Computed values

Li4CdP2 (space group R-3m) by r2SCAN => hole effective mass (harmonic mean over directions) 0.650 m0
C6H3Cl3 (space group C2/c), -0.8% isotropic strain within the (001) plane by r2SCAN+D3(BJ) => hole effective mass (harmonic mean over directions) 1.876 m0, E_strain 0.184 meV/atom, mean in-plane normal stress in the tension-positive convention -0.195 GPa
Cd2Mg3Te5 (space group I-4m2) by r2SCAN => hole effective mass (harmonic mean over directions) 0.368 m0
Mg2Zn3Se5 (space group Imm2) by mTASK => hole effective mass (harmonic mean over directions) 0.494 m0
Na2FeC5N6H4O3 (space group Pnnm) by r2SCAN (remark: doubtful) => hole effective mass (harmonic mean over directions) 5.735 m0
LiS (space group P63/mmc), +3% isotropic strain within the (0001) plane by TPSS => hole effective mass (harmonic mean over directions) 0.907 m0
Zr2TiS6 (space group P-31m) by r2SCAN => hole effective mass (harmonic mean over directions) 0.698 m0
C51H33Cl3O4S4 (space group P1) by LDA => hole effective mass (harmonic mean over directions) 4.375 m0
Hf2CN4 (space group P-3m1), +3% isotropic strain within the (0001) plane by r2SCAN => hole effective mass (harmonic mean over directions) 1.064 m0, E_strain 20.63 meV/atom, mean in-plane normal stress in the tension-positive convention 8.521 GPa
Al8PAs5Sb2 (space group R3m), +1% isotropic strain within the (11-20) plane by PBEsol (remark: doubtful: the gap is so narrow that the bands may be inverted) => hole effective mass (harmonic mean over directions) 0.259 m0
C5H4F2OS2 (space group C2/c), +1.5% biaxial strain in the (100) plane by rVV10 (remark: doubtful) => hole effective mass (harmonic mean over directions) 3.217 m0
BaGa4O7 (space group Pmn21), +0.5% isotropic strain within the (001) plane by PBEsol => hole effective mass (harmonic mean over directions) 1.528 m0, E_strain 0.052 meV/atom, mean in-plane normal stress in the tension-positive convention 0.408 GPa
AuTaBr6 (space group R-3), at 2 GPa by HSE06 (remark: doubtful) => hole effective mass (harmonic mean over directions) 0.629 m0
thortveitite-type In2Si2O7, -3% isotropic strain within the (010) plane by HSE06 (remark: doubtful) => hole effective mass (harmonic mean over directions) 2.243 m0
CaSnCl4 (space group C2/m), on the lattice of CaSnBr4 by rev-vdW-DF2 => hole effective mass (harmonic mean over directions) 1.483 m0, Hill shear modulus 4.26 GPa, aggregate Young's modulus Y (VRH) 9.64 GPa, Poisson's ratio (Voigt–Reuss–Hill average) 0.131
MgSnSi2O7 (space group C2) by r2SCAN (remark: doubtful) => hole effective mass (harmonic mean over directions) 2.510 m0
CsRbAu2SSe (space group Amm2) by r2SCAN (remark: doubtful) => hole effective mass (harmonic mean over directions) 0.397 m0
B7N4P3 (space group I-4m2), +3% uniaxial strain along [100] by PBEsol (remark: doubtful: the gap is so narrow that the bands may be inverted) => hole effective mass (harmonic mean over directions) 0.282 m0
C2H6Br5SeTa (space group Cmc21), -0.8% isotropic strain within the (100) plane by optB88-vdW (remark: doubtful) => hole effective mass (harmonic mean over directions) 2.186 m0
AgSbS16F6 (space group C2/c), pressurized to 1 GPa by r2SCAN+D3(BJ) (remark: doubtful) => hole effective mass (harmonic mean over directions) 2.695 m0
beta-Li3TaO4 (space group C2/c), -1% strain applied along the [100] axis by r2SCAN (remark: doubtful) => hole effective mass (harmonic mean over directions) 1.858 m0
C6H4BrAsO2 (space group P1), pressurized to 2 GPa by rVV10 => hole effective mass (harmonic mean over directions) 1.628 m0
LiTaF6 (space group P42/mcm) by SG4 => hole effective mass (harmonic mean over directions) 3.824 m0
LiAgTlAlS4 (space group I-4) by LMBJ => hole effective mass (harmonic mean over directions) 2.063 m0
ilmenite LiNbO3, +0.75% strain applied along the [1-100] axis by vdW-DF-cx (remark: doubtful) => hole effective mass (harmonic mean over directions) 1.772 m0
HfMo2Se8 (space group P-3m1) by LDA (remark: doubtful: the gap is so narrow that the bands may be inverted) => hole effective mass (harmonic mean over directions) 0.457 m0
CdGeO3 (space group R-3c), pressurized to 10 GPa by rSCAN => hole effective mass (harmonic mean over directions) 1.913 m0
Li2SnBr6 (space group P-31m) by rev-vdW-DF2 (remark: doubtful) => hole effective mass (harmonic mean over directions) 0.906 m0
MgCu2SiS4 (space group Pmn21), +1.5% isotropic strain within the (100) plane by GLLB-SC => hole effective mass (harmonic mean over directions) 0.913 m0
Cs3PoF (space group Pm-3m) by r2SCAN => hole effective mass (harmonic mean over directions) 0.573 m0, Hill shear modulus 10.04 GPa, aggregate Young's modulus Y (VRH) 25.18 GPa, second-order elastic constant C11 33.02 GPa, second-order elastic constant C12 9.04 GPa
Ca3ZnO4 (space group Amm2) by r2SCAN (remark: doubtful) => hole effective mass (harmonic mean over directions) 4.281 m0
RbCuCaS2 (space group Cmme) by TM (remark: doubtful) => hole effective mass (harmonic mean over directions) 1.872 m0